DFT results

formula	space group	functional	remark	ω$_{max}$(Γ) [cm⁻¹]
Mn(O$_{2}$)F$_{4}$	P-1, no. 2	r2SCAN+rVV10	has imaginary modes; without LO-TO splitting	1642
barium nickel fluoride (BaNi$_{2}$F$_{6}$)	P-31m, no. 162	r2SCAN+U	without LO-TO splitting	459
lithium bismuth oxide (Li$_{5}$BiO$_{5}$)	C2/m, no. 12	r²SCAN	without LO-TO splitting	647
SrZnAsO	P-3m1	r²SCAN	without LO-TO splitting	427
lanthanum aluminum oxide (La$_{2}$Al$_{4}$O$_{9}$)	Pbam, no. 55	r²SCAN	has imaginary modes; without LO-TO splitting	962
molybdenum cobalt carbide (Mo$_{4}$Co$_{2}$C)	Fd-3m, no. 227	r²SCAN	without LO-TO splitting	665
MgSb4Te7	P-3m1	r2SCAN+rVV10	without LO-TO splitting	226
intermetallic CaPtGa$_{2}$	Cmcm, no. 63	r²SCAN	without LO-TO splitting	231
CoMnO4	Pmc21	r2SCAN+U+rVV10	without LO-TO splitting	636
tetragonal double perovskite Ba$_{2}$HoTaO$_{6}$	-	r²SCAN	without LO-TO splitting	822
Ba5Nd8Mn4O21	I4/m	r2SCAN+U	without LO-TO splitting	576
potassium nickel sulfide (K$_{2}$Ni$_{3}$S$_{4}$)	Fddd, no. 70	r²SCAN	without LO-TO splitting	378
sodium phosphide (NaP$_{5}$)	Pnma, no. 62	r²SCAN	has imaginary modes; without LO-TO splitting	497
beryllium zinc tin arsenide (BeZnSn$_{2}$As$_{4}$)	I-4, no. 82	r²SCAN	without LO-TO splitting	497
barium tin nitride (BaSnN$_{2}$)	I-42d, no. 122	r²SCAN	without LO-TO splitting	681
SrLuCuSe3	Cmcm	r²SCAN	without LO-TO splitting	188
Ca$_{2}$GeO$_{4}$	P2$_{1}$/c, no. 14	r²SCAN	without LO-TO splitting	822
mercury zinc selenide (HgZn$_{2}$Se$_{3}$)	Cc, no. 9	r2SCAN+rVV10	without LO-TO splitting	226
Ni$_{2}$O(SO$_{4}$)	C2/m, no. 12	r2SCAN+U	without LO-TO splitting	1216
NaPdPS$_{4}$	I4/mcm, no. 140	r²SCAN	without LO-TO splitting	583
barium palladium arsenide (BaPd$_{2}$As$_{2}$)	P4/mmm, no. 123	r²SCAN	without LO-TO splitting	216
U(BH$_{4}$)$_{4}$	Cmcm, no. 63	r2SCAN+rVV10	has imaginary modes; without LO-TO splitting	2643
Sr2ZnTeO6	C2/m	r²SCAN	without LO-TO splitting	737
K$_{2}$Cu$_{3}$(SeO$_{3}$)$_{4}$	P-1, no. 2	r²SCAN	without LO-TO splitting	860